DFT results

hybrid DFT (HSE06) gives W₄ZrSc [No. 216] (under biaxial strain of -1.5% in the (111) plane) a lowest Γ-point phonon frequency excluding acoustic modes (imaginary reported as negative) of 139.5 cm^-1.
DFT (PBEsol) predicts that Lu₂MgSiO₆ [No. 148] has a lowest Γ-point phonon frequency excluding acoustic modes (imaginary reported as negative) of 90.72 cm^-1, a mean electronic dielectric constant ε_∞ of 4.189 and an isotropically averaged refractive index n(λ → ∞) of 2.047.
DFT (r2SCAN) gives Al₃GaN₃As [No. 8] (pressure: 6 GPa) a lowest Γ-point phonon frequency excluding acoustic modes (imaginary reported as negative) of 108.3 cm^-1.
DFT (LDA) predicts that orthorhombic tin monosulfide [No. 62] has a lowest Γ-point phonon frequency excluding acoustic modes (imaginary reported as negative) of 43.75 cm^-1.
DFT (PBEsol) gives NiK₂F₂Br₂ [No. 12] a lowest Γ-point phonon frequency excluding acoustic modes (imaginary reported as negative) of 68.31 cm^-1.
DFT (PBEsol) gives ScLaCS [No. 160] a lowest Γ-point phonon frequency excluding acoustic modes (imaginary reported as negative) of 128.4 cm^-1.
HSE12 gives InZn₂ [No. 63] a lowest Γ-point phonon frequency excluding acoustic modes (imaginary reported as negative) of 32.47 cm^-1.
DFT (PBEsol) predicts that Ag₂PbO₂ (silver plumbite) [No. 15] (under biaxial strain of +2.4% in the (010) plane) has a lowest Γ-point phonon frequency excluding acoustic modes (imaginary reported as negative) of 41.47 cm^-1.
DFT (PBEsol) predicts that SnSi₅ [No. 119] has a lowest Γ-point phonon frequency excluding acoustic modes (imaginary reported as negative) of 80.76 cm^-1, a directionally averaged lattice thermal conductivity κ_L at 300 K of 36.84 W m⁻¹ K⁻¹, a basal-plane (⊥ c) lattice thermal conductivity at T = 300 K of 42.78 W m⁻¹ K⁻¹ and a lattice thermal conductivity (κ_xx + κ_yy + κ_zz)/3 at 300 K with one isotope per element of 39.86 W m⁻¹ K⁻¹.
r2SCAN+D4 gives Ba₂SeH₂ [No. 164] a lowest Γ-point phonon frequency excluding acoustic modes (imaginary reported as negative) of 71.63 cm^-1, a mean electronic dielectric constant ε_∞ of 4.069, an isotropically averaged refractive index n(λ → ∞) of 2.017 and a birefringence n_∥ − n_⊥ relative to the optic axis of -0.005.
PET-OMat-S (machine-learned potential) gives GaIn₄P₃As₂ [No. 44] a lowest Γ-point phonon frequency excluding acoustic modes (imaginary reported as negative) of 46.26 cm^-1, a directionally averaged lattice thermal conductivity κ_L at 300 K of 17.13 W m⁻¹ K⁻¹ and a lattice thermal conductivity (κ_xx + κ_yy + κ_zz)/3 at 300 K with one isotope per element of 17.20 W m⁻¹ K⁻¹.
DFT (PBEsol) predicts that SnPb₃O₆ [No. 148] has a lowest Γ-point phonon frequency excluding acoustic modes (imaginary reported as negative) of 69.35 cm^-1.
r2SCAN+rVV10 predicts that CuSr₂I₆ [No. 12] has a lowest Γ-point phonon frequency excluding acoustic modes (imaginary reported as negative) of -48.42 cm^-1.
DFT (r2SCAN) gives Pb₃SnS₃Se [No. 160] a lowest Γ-point phonon frequency excluding acoustic modes (imaginary reported as negative) of -44.08 cm^-1.
GFN1-xTB (tight binding) gives GeBi₂SeTe₃ [No. 160] (under biaxial strain of +1.2% in the (112̄0) plane) a lowest Γ-point phonon frequency excluding acoustic modes (imaginary reported as negative) of 31.82 cm^-1.
PET-OMat-S (machine-learned potential) gives Cu₂Sc₂C [No. 166] a lowest Γ-point phonon frequency excluding acoustic modes (imaginary reported as negative) of 82.82 cm^-1.